Calculated properties

compound  case  functional  remark  result
O–Os pair (neutral atoms, isolated)  lowest electronic state found, head-on collision, vs. center-of-mass energy  scalar-relativistic PBE0  not checked against measurements; lacks spin-orbit coupling, which matters here  distance of closest approach (at 1 eV) 1.300 Å; distance of closest approach (at 3 eV) 1.266 Å; distance of closest approach (at 10 eV) 1.183 Å; distance of closest approach (at 30 eV) 1.052 Å; distance of closest approach (at 100 eV) 0.863 Å
Co–Sn pair (neutral atoms, isolated)  lowest electronic state found, head-on collision, vs. center-of-mass energy  scalar-relativistic MP2  not checked against measurements; far from CCSD(T), as second order isn't enough  distance of closest approach (at 10 eV) 1.525 Å; distance of closest approach (at 30 eV) 1.332 Å
an isolated pair of neutral Y and Pt atoms  lowest electronic state found, head-on collision, by centre-of-mass energy  scalar-relativistic PBE0  not checked against measurements  distance of closest approach (at 300 eV) 0.953 Å; distance of closest approach (at 1000 eV) 0.716 Å; distance of closest approach (at 3000 eV) 0.524 Å
Sb–Te pair (neutral atoms, isolated)  lowest electronic state found, head-on collision, vs. center-of-mass energy  scalar-relativistic r²SCAN  not checked against measurements  distance of closest approach (at 1000 eV) 0.740 Å; distance of closest approach (at 3000 eV) 0.532 Å
W–Bi pair (neutral atoms, isolated)  lowest electronic state found, head-on collision, vs. center-of-mass energy  scalar-relativistic r²SCAN  not checked against measurements  distance of closest approach (at 300 eV) 1.041 Å; distance of closest approach (at 1000 eV) 0.789 Å; distance of closest approach (at 3000 eV) 0.594 Å
an isolated pair of neutral Mg and S atoms  lowest electronic state found, head-on collision, by centre-of-mass energy  scalar-relativistic Hartree-Fock  not checked against measurements  distance of closest approach (at 1000 eV) 0.3887 Å; distance of closest approach (at 3000 eV) 0.2367 Å
B–Os pair (neutral atoms, isolated)  lowest electronic state found, head-on collision, vs. center-of-mass energy  scalar-relativistic ωB97M-V  not checked against measurements; lacks spin-orbit coupling, which matters here  distance of closest approach (at 1 eV) 1.363 Å; distance of closest approach (at 3 eV) 1.312 Å; distance of closest approach (at 10 eV) 1.199 Å; distance of closest approach (at 30 eV) 1.039 Å; distance of closest approach (at 100 eV) 0.819 Å; distance of closest approach (at 300 eV) 0.616 Å
Ge–Se pair (neutral atoms, isolated)  lowest electronic state found, head-on collision, vs. center-of-mass energy  scalar-relativistic r²SCAN  not checked against measurements  distance of closest approach (at 1000 eV) 0.595 Å; distance of closest approach (at 3000 eV) 0.4142 Å
Mg–Mn pair (neutral atoms, isolated)  lowest electronic state found, head-on collision, vs. center-of-mass energy  scalar-relativistic MP2  not checked against measurements  distance of closest approach (at 300 eV) 0.637 Å; distance of closest approach (at 1000 eV) 0.4243 Å; distance of closest approach (at 3000 eV) 0.277 Å
Ca–Fe pair (neutral atoms, isolated)  lowest electronic state found, head-on collision, vs. center-of-mass energy  scalar-relativistic Hartree-Fock  not checked against measurements  distance of closest approach (at 3 eV) 2.175 Å; distance of closest approach (at 10 eV) 1.595 Å; distance of closest approach (at 30 eV) 1.222 Å; distance of closest approach (at 100 eV) 0.914 Å; distance of closest approach (at 300 eV) 0.696 Å; distance of closest approach (at 1000 eV) 0.4995 Å
an isolated pair of neutral Ar and Cr atoms  lowest electronic state found, head-on collision, by centre-of-mass energy  scalar-relativistic CCSD(T)  not checked against measurements  distance of closest approach (at 3000 eV) 0.3178 Å
Ni–Cd pair (neutral atoms, isolated)  lowest electronic state found, head-on collision, vs. center-of-mass energy  scalar-relativistic MP2  not checked against measurements; less sure, as one determinant describes the pair poorly; far from CCSD(T), as second order isn't enough  distance of closest approach (at 10 eV) 1.567 Å